Calculated properties

Compound; System; Method; Remark; Result
bare tungsten(110); "reaction Hf(MeCp)2Me2 → HfC13H15* + H* + H* + CH3* (in which further bonds part too; Hf(MeCp)2Me2 = dimethylbis(methylcyclopentadienyl)hafnium), in-plane cell area 1.13 nm², pressure of the gas 10 Pa"; transition-state theory on rev-vdW-DF2//r2SCAN+rVV10; "this method missed its lab check on sticking probabilities; a higher saddle may lie on the way; crowded by its periodic images; other bonds change too; with estimated vibrations"; "log10 of the reverse rate constant in s⁻¹ (250 °C) -11.0; log10 of the reaction probability per collision (250 °C) 0.0"
bare ruthenium(0001); "reaction RuO4 → RuO3* + O* at a full inhibitor layer of acetylacetone (enol) (bound by Hacac → C5H7O2* + ½ H2; 2.5 per nm²), in-plane cell area 1.57 nm², pressure of the gas 10 Pa"; transition-state theory on optB88-vdW//r2SCAN+rVV10; "not checked against measurements; the inhibitors move aside, over an unknown barrier; with estimated vibrations"; "log10 of the reverse rate constant in s⁻¹ (250 °C) 2.9; log10 of the reaction probability per collision (250 °C) 0.0"
clean TiN(100); "reaction [C4H9S]* + HfCl4 → Cl* + [C4H9S]HfCl3 at a full inhibitor layer of butanethiol (bound by BuSH → C4H9S* + ½ H2; 5.6 per nm²), less one molecule per cell,, in-plane cell area 1.78 nm², pressure of the gas 10 Pa"; transition-state theory on optB88-vdW//r2SCAN+rVV10; "not checked against measurements; from a constrained structure, not a true saddle; in the adsorbed product the ligand only bridges to the surface; other bonds change too; the constraint may raise the top; the products lie above the transition state; the reference layer relaxed to a lower form; with estimated vibrations"; log10 of the reverse rate constant in s⁻¹ (250 °C) 8.6
bare molybdenum(110); "reaction Ru(EtCp)2 → C14H17Ru* + H* (by C-H scission; Ru(EtCp)2 = bis(ethylcyclopentadienyl)ruthenium), in-plane cell area 1.12 nm², pressure of the gas 10 Pa"; transition-state theory on rev-vdW-DF2//r2SCAN+rVV10; "this method missed its lab check on sticking probabilities; crowded by its periodic images"; "log10 of the reverse rate constant in s⁻¹ (250 °C) 1.7; log10 of the reaction probability per collision (250 °C) 0.0"